DFT results

RPBE run on asymmetric 48.9° grain boundary (1 -4 0)/(-10 -2 7) (Σ51) in CsCl-type RuAl (remark: not checked against measurements) finished: GBE = 1.6 J/m2
DFT (r2SCAN) run on Σ33 (554)[1-10] symmetric tilt grain boundary in fcc Cu (remark: this method missed its lab check) finished: GBE = 0.562 J/m2, excess volume per unit area = 0.22 Å
DFT (r2SCAN) run on Σ19 (116)[1-10] symmetric tilt grain boundary in bcc W (remark: this method missed its lab check) finished: GBE = 2.741 J/m2, excess volume per unit area = 0.34 Å
DFT (r2SCAN) run on Σ13 (111) twist grain boundary in fcc Ir (remark: this method missed its lab check) finished: grain boundary formation energy = 0.920 J/m2, excess volume per unit area = 0.13 Å
DFT-PBEsol run on Σ65 (11 3 0)[001] symmetric tilt grain boundary in bcc Mo (remark: the same calculation in r2SCAN missed its lab check) finished: grain boundary formation energy = 2.099 J/m2
DFT-PBEsol run on the Σ9 (5 5 11)/(1 1 13)[1-10] asymmetric tilt grain boundary in fcc Al (remark: the same calculation in r2SCAN missed its lab check; may depend on the cell's size) finished: grain boundary formation energy = 0.431 J/m2
RPBE run on the Σ3 (11-1)/(-1-15)[1-10] asymmetric tilt grain boundary in fcc Rh (remark: the same calculation in r2SCAN missed its lab check) finished: grain boundary formation energy = 1.141 J/m2
RPBE run on Σ3 (55-4)/(-1-18) ATGB with a [1-10] tilt axis in bcc-Nb (remark: the same calculation in r2SCAN missed its lab check) finished: grain boundary formation energy = 0.578 J/m2
RPBE run on fcc Ag with a Σ19 (532)[-111] symmetric tilt grain boundary (remark: the same calculation in r2SCAN missed its lab check) finished: grain boundary formation energy = 0.435 J/m2
DFT (r2SCAN) run on symmetric Σ13(320) grain boundary in FCC Au with tilt axis [001] (remark: this method missed its lab check) finished: GBE = 0.376 J/m2, excess volume per unit area = 0.27 Å
DFT-PBEsol run on (11-26) twin boundary of MoP in its WC-type structure (remark: not checked against measurements) finished: grain boundary formation energy = 1.993 J/m2
DFT-PBEsol run on the asymmetric 43.2° grain boundary (5 -8 4)/(-10 -2 1) (Σ35) in fluorite NiSi2 (remark: not checked against measurements) finished: GBE = 1.12 J/m2